{"compound": "LaCoB₅O₁₀", "space_group": "P2₁/c", "method": "r²SCAN+U", "number of electrons in occupied 5d states per La atom": 1.1, "centroid of the occupied La 5d PDOS (E_VBM = 0) [eV]": -3.36, "number of electrons in occupied 4f states per La atom": 0.2, "centroid of the occupied La 4f PDOS (E_VBM = 0) [eV]": -2.39, "number of electrons in occupied 3d states per Co atom": 7.2, "centroid of the occupied Co 3d PDOS (E_VBM = 0) [eV]": -2.38}
{"compound": "AgZn4Ga", "space_group": "C2/m", "method": "r2SCAN", "number of electrons in occupied 4p states per Ga atom": 3.4, "Ga 4p-band center vs. EF (occupied states) [eV]": -3.89}
{"compound": "AgCr(PO₄)₂", "space_group": "P1̄", "method": "r²SCAN+U", "number of electrons in occupied 4d states per Ag atom": 9.5, "Ag 4d-band center vs. EF (occupied states) [eV]": -2.65, "number of electrons in occupied 3d states per Cr atom": 3.9, "Cr 3d-band center vs. EF (occupied states) [eV]": -3.43, "number of electrons in occupied 3p states per P atom": 1.0, "P 3p-band center vs. EF (occupied states) [eV]": -5.62}
{"compound": "Pd₄CuAl", "space_group": "C2/m", "method": "r2SCAN", "number of electrons in occupied 4d states per Pd atom": 9.4, "Pd 4d-band center vs. EF (occupied states) [eV]": -2.85, "number of electrons in occupied 3d states per Cu atom": 9.7, "Cu 3d-band center vs. EF (occupied states) [eV]": -2.32, "number of electrons in occupied 3p states per Al atom": 2.0, "Al 3p-band center vs. EF (occupied states) [eV]": -4.29}